DFT results

| formula | symmetry | case | functional | remark | result |
|---|---|---|---|---|---|
| the aqueous cleavage of the Ti-O bond of Ti(OH)2F-OTi(OH)3 (a cluster model of TiO2) by H3PO4 | - | 3 further explicit waters, etchant at 1 mol/L, an alternative to the lowest path found, a path on which the metal first binds the new group | r2SCAN-D4/SMD//B3LYP-D4 | this method missed its lab check; the metal has fewer neighbors than in many solids, so may react far more easily than its film; the metal may hold too few waters; ωB97M-V's barriers on metals are below measured ones; forms with a further bridge, which can be much lower, were left out | Gibbs energy barrier at 25 °C (largest rise from the reactants or any minimum reached first) 47.2 kJ/mol |
| MgZn3Se4 | P-43m | Bi on Mg's site, an ordered alloy | hybrid DFT (HSE06) | this charge state isn't settled | distance from the Bi atom to its nearest neighbour, Se (charge +2) 2.72 Å; displacement of the Bi atom from the lattice site (charge +2) 0.01 Å |
| Ru(0001) with no preadsorbed species | - | band of the bend of CH bonded to two C and two Ru (mixed with the bend of CH bonded to two C and Ru; the higher in wavenumber of 2 such; one mode per cell) at the reacting site after the step RuCp2 → Ru(C5H5)* + C5H5*, 1.0 nm² cell | rev-vdW-DF2 | such values missed their lab check in r2SCAN+rVV10; the product may have lower forms | harmonic wavenumber 865 cm-1 |
| acetic acid adsorbed on β-Si3N4(0001) with 6.0 Si-H and 6.0 NH per nm² | - | coverage 0.67 per nm², intact | r2SCAN+rVV10 | - | deformation energy of the surface 0.03 eV; deformation energy of the adsorbate 0.01 eV; interaction energy of the deformed adsorbate and surface -0.60 eV; nonlocal dispersion term of the adsorption energy -0.20 eV |
| gas-phase protolysis NbH3Cp2 + N2H4 → NbH3(NH2NH)Cp + CpH | - | - | ωB97M-V//ωB97X-D3(BJ) | this method missed its lab check on activation energies | activation enthalpy at 298 K (from separated reactants, singlet path) 133.5 kJ/mol |
| Si-O bond rupture in Si(OH)2F-OH by HF accompanied by H3PO4 in aqueous solution | - | 3 further explicit waters, etchant at 1 mol/L, its parts already together, associative path | B3LYP-D4/C-PCM | this method missed its lab check | Gibbs energy rise at 25 °C (between the two points that set ωB97M-V's barrier) 36.3 kJ/mol |
| aqueous species Ce(C3H5O3)(H2O)7²⁺ | - | tricapped trigonal prismatic, doublet, ligand bound by 1 alcohol OH and 1 carboxyl O, protonated at coordinated alcohol O; ligand, in any protonation state: L-lactate | ωB97M-V/SMD//B3LYP-D4 with no outer waters | - | intrinsic atomic orbital charge on Ce 1.45 e; intrinsic atomic orbital charge on the L-lactate ligand -0.55 e; mean intrinsic atomic orbital charge per water ligand 0.16 e; intrinsic atomic orbital charge on the most positive H 0.427 e; spin population on Ce 1.01 |
| H_i near the interface of In0.5Ga0.5P grown pseudomorphically on GaAs(001) | - | 7.1 Å into the GaAs from interface 1, bonded to 1 As + 1 Ga at charge +1, bonded to 1 Ga at charge -1 | DFT (r2SCAN) | one site in one model; the same calculation in HSE06 missed its lab check | effective correlation energy U (charge 0) -0.72 eV |
| amorphous In-Ga oxide (In:Ga = 1:1) | - | O atom (bonded to 1 In and 2 Ga; 3.40 Å from the defect) at an O vacancy holding two H (charge +2; as one H on metal and a hydroxyl; the missing O was bonded to 3 Ga; nearest metals Ga at 1.9 Å, Ga at 2.0 Å, Ga at 2.4 Å, In at 3.3 Å and Ga at 3.3 Å) | LAK on r2SCAN geometries | such values missed their lab check; a learned potential made the glass | quadrupole coupling C_Q of ¹⁷O 4.81 MHz |
| reaction ZrBr* + H* → Zr* + HBr* on Si-terminated ZrSi2(021) (axes c < a < b) | - | - | RPBE//rev-vdW-DF2 | the path's real top is probably higher; probably too high; only an estimate, as no saddle converged; the top lies below the separated reactants or products | activation barrier from the separately adsorbed reactants 2.57 eV |
| one F atom on free-standing graphene with a six-atom hole (one ring) whose 6 rim atoms each carry one F | - | at the transition state for passing through | r2SCAN+rVV10 | changing places with one of the sheet's atoms may be far easier; changing places with one of the sheet's atoms is probably far easier; the spin state depends on the k-mesh | net spin moment 1 μB |
| monoclinic ZrO2 | P21/c | F on O's site next to Ga on Zr's site, charge -1, spin 1/2, on the O site with 3 Zr at a mean 2.09 Å, about C1 symmetry, nucleus: O with 2 Zr at 2.03 to 2.06 Å and 1 Ga at 2.07 Å, 2.07 Å from the atom with the most spin | hybrid DFT (HSE06) | this charge is never the stable one | net p spin on the atom (in its PAW sphere) 0.026 electrons |